Calculated properties

| formula | symmetry | system | theory | result | observed |
|---|---|---|---|---|---|
| IrSnTe | P21/c | - | r²SCAN | E<sub>onset</sub> (α = 10 μm⁻¹) 1.313 eV; reflectivity at 589 nm 45.74 %; real part of the complex refractive index at 589 nm 4.644; 589 nm extinction coefficient 1.543; real part of the complex refractive index at 193 nm 1.425; 193 nm extinction coefficient 2.482 | - |
| KNaLiAg<sub>3</sub>P<sub>2</sub> | #160 | - | LDA | E<sub>onset</sub> (α = 10 μm⁻¹) 1.197 eV; real part of the complex refractive index at 589 nm 3.608; real part of the complex refractive index at 193 nm 0.992; 193 nm extinction coefficient 1.337 | - |
| chalcopyrite MgSiAs2 | I-42d | -4.5% biaxial strain in the (100) plane, other dimensions held | r²SCAN0 | E<sub>onset</sub> (α = 10 μm⁻¹) 3.906 eV; reflectivity at 589 nm 23.68 %; real part of the complex refractive index at 589 nm 2.896; 589 nm extinction coefficient 0.000; real part of the complex refractive index at 193 nm 2.636; 193 nm extinction coefficient 2.746 | - |
| SiH<sub>4</sub> | #15 | at p = 6 GPa | HSE06+D3 | E<sub>onset</sub> (α = 10 μm⁻¹) 7.164 eV; reflectivity at 589 nm 8.725 %; real part of the complex refractive index at 589 nm 1.838; 589 nm extinction coefficient 0.000; real part of the complex refractive index at 193 nm 2.351; 193 nm extinction coefficient 0.003 | - |
| Sc<sub>4</sub>TeSe<sub>5</sub> | #5 | - | PBEsol | E<sub>onset</sub> (α = 10 μm⁻¹) 1.379 eV; reflectivity at 589 nm 41.00 %; real part of the complex refractive index at 589 nm 3.853; 589 nm extinction coefficient 1.603; real part of the complex refractive index at 193 nm 1.570; 193 nm extinction coefficient 1.597 | - |
| Cd<sub>3</sub>Zn<sub>3</sub>Se<sub>5</sub>Te | #156 | - | SCAN0 | E<sub>onset</sub> (α = 10 μm⁻¹) 3.909 eV; reflectivity at 589 nm 18.20 %; real part of the complex refractive index at 589 nm 2.488; 589 nm extinction coefficient 0.001; real part of the complex refractive index at 193 nm 2.673; 193 nm extinction coefficient 1.762 | - |
| Rb<sub>2</sub>Ag<sub>2</sub>TiSe<sub>4</sub> | #21 | - | HSE06 | E<sub>onset</sub> (α = 10 μm⁻¹) 3.099 eV; reflectivity at 589 nm 17.09 %; real part of the complex refractive index at 589 nm 2.409; 589 nm extinction coefficient 0.000; real part of the complex refractive index at 193 nm 1.866; 193 nm extinction coefficient 1.156 | - |
| rutile PbO<sub>2</sub> | - | under biaxial strain of +1% in the (001) plane | HSE06 | E<sub>onset</sub> (α = 10 μm⁻¹) 2.186 eV; reflectivity at 589 nm 18.05 %; real part of the complex refractive index at 589 nm 2.379; 589 nm extinction coefficient 0.442; real part of the complex refractive index at 193 nm 1.740; 193 nm extinction coefficient 0.957 | unstrained PbO2 (plattnerite, rutile type, P42/mnm): refractive index = 2.3 (at 589 nm, mean) |